Computed values

Formula & Space group & System & Method & Remark & Result \\
\hline
Al$_{4}$CuPdSc$_{2}$ & Amm2, orthorhombic & (110) face, t$_{film}$ = 8.8 Å & HSE06 & - & work function 4.32 eV \\
Al$_{5}$As$_{6}$In & C2, monoclinic & neutral As on the In site, supercell of 48 atoms & PBEsol & doubtful & theoretical widest gap near the Fermi level 0.597 eV \\
Pb$_{6}$S$_{2}$Se$_{3}$Te & P3m1, trigonal & neutral Se on the S site (site 1 of 2), vs. pure elements, 36 atoms/cell & optB88-vdW & doubtful: it includes the strain energy of another functional's geometry & defect formation energy 0.36 eV \\
Bi$_{2}$Ge$_{2}$Te$_{5}$ & R3m, rhombohedral & Al substituting for Ge (site 2 of 2), site fraction 1/8 & LDA & doubtful: it includes the strain energy of another functional's geometry & substitution energy -0.22 eV \\
Cl$_{6}$KLiMn & P312, trigonal & (11$\bar{2}$0) face, t$_{film}$ = 12.5 Å & PBEsol & - & ionization potential 6.86 eV \\
Al$_{9}$Cu$_{4}$Pt$_{2}$ & R3, rhombohedral & neutral vacant Al site (site 4 of 5), supercell of 30 atoms & optB88-vdW & - & density of states within about 0.4 eV of the Fermi level 0.209 states/eV per atom \\
HfPd2In & P4/mmm & (110) surface, 4.7 Å film & PBEsol & - & surface energy 1.24 J/m² \\
ordered Mg$_{0.75}$Zn$_{0.25}$La & P4/mmm, tetragonal & neutral Zn on the La site (14-fold site), supercell of 32 atoms & LDA & - & density of states within about 0.4 eV of the Fermi level 1.001 states/eV per atom \\
Ba$_{2}$LuO$_{6}$Sb & Fm$\bar{3}$m, cubic & neutral vacant Sb site, vs. pure elements, 40 atoms/cell & r2SCAN & - & defect formation energy 13.89 eV \\
Mo$_{2}$NiW$_{3}$ & Amm2, orthorhombic & (010) face, t$_{film}$ = 9.7 Å & HISS & doubtful: it includes the strain energy of another functional's geometry & surface energy 3.62 J/m² \\
Fe$_{5}$Ni$_{2}$PdPt$_{2}$ & P4/mmm, tetragonal & (110) face, t$_{film}$ = 7.4 Å & EV93 & - & net moment 1.72 μB per atom \\
Al$_{3}$GaIn$_{2}$Sb$_{6}$ & P$\bar{4}$m2, tetragonal & neutral vacant Sb site (site 1 of 3), supercell of 24 atoms & HSE06 & - & theoretical gap between filled and empty levels 0.000 eV \\
Pd6InSb & P4/mmm & neutral Sb vacancy, 32-atom cell, from the pure elements & PBEsol & - & defect formation energy 3.82 eV \\
C$_{2}$HfP$_{2}$Zr$_{5}$ & Amm2, orthorhombic & - & r2SCAN & - & density of states within about 0.4 eV of the Fermi level 0.412 states/eV per atom; energy of mixing from Zr3CP and Hf3CP in the Cmcm structure -5.583 meV/atom \\
Ag$_{5}$Ba$_{3}$ & Cmcm, orthorhombic & - & PBEsol & - & elastic Debye temperature 167.0 K \\
Cs$_{2}$Sb$_{2}$Ti & Ibam, orthorhombic & neutral vacant Cs site, vs. pure elements, 30 atoms/cell & LDA & doubtful: it includes the strain energy of another functional's geometry & defect formation energy 2.38 eV \\
SeTi$_{3}$ & I$\bar{4}$, tetragonal & (110) face, t$_{film}$ = 14.2 Å & HSE06 & - & theoretical band gap 0.00 eV \\
SnVW & I4/mmm, tetragonal & (101) face, t$_{film}$ = 9.4 Å & r2SCAN & - & work function 3.93 eV \\
Cu$_{4}$Ga$_{2}$ScZr & P$\bar{6}$m2, hexagonal & (11$\bar{2}$0) face, t$_{film}$ = 4.2 Å & r2SCAN & - & density of states within about 0.2 eV of the Fermi level 0.608 states/eV per atom \\
FeO$_{6}$Pb$_{2}$Ta & I4/m, tetragonal & (100) face, t$_{film}$ = 8.4 Å & HSE06 & not the ground state & theoretical band gap 2.58 eV \\
PtV$_{11}$ & Immm, orthorhombic & (001) face, t$_{film}$ = 12.4 Å & HSEsol & doubtful: it includes the strain energy of another functional's geometry & surface energy 3.35 J/m² \\
Al$_{4}$As$_{7}$Ga$_{4}$Sb & Cm, monoclinic & Ge substituting for Al (site 4 of 4), site fraction 1/8 & r2SCAN & - & substitution energy 1.97 eV \\
BiSb$_{5}$Sc$_{8}$ & I$\bar{4}$, tetragonal & Sn substituting for Sb (site 1 of 2), site fraction 1/10 & HSE06 & doubtful: it includes the strain energy of another functional's geometry & substitution energy 0.63 eV \\
K$_{2}$O$_{4}$Rb$_{2}$Rh & C2/m, monoclinic & Fe substituting for Rh, site fraction 1/4 & r2SCAN & - & theoretical widest gap near the Fermi level 0.869 eV; theoretical gap between filled and empty levels 0.869 eV \\